Computed values

## bare Pt(111) slab, reaction [C2H3O2]* + HfCl4 → Cl* + [C2H3O2]HfCl3* at a full inhibitor layer of acetic acid (bound by AcOH → C2H3O2* + ½ H2; 7.2 per nm²), in-plane cell area 1.67 nm²
r2SCAN+rVV10 results
remark: an inhibitor lifts off the surface, over an unknown barrier; an unconfirmed saddle; includes a rearrangement of the surface
atoms-in-molecules (AIM) charge of the reacting Pt atom at the transition state: 0.06 e
atoms-in-molecules (AIM) charge of the reacting O atom at the transition state: -1.25 e
atoms-in-molecules (AIM) charge of the reacting Hf atom at the transition state: 2.56 e
atoms-in-molecules (AIM) charge of the reacting Cl atom at the transition state: -0.38 e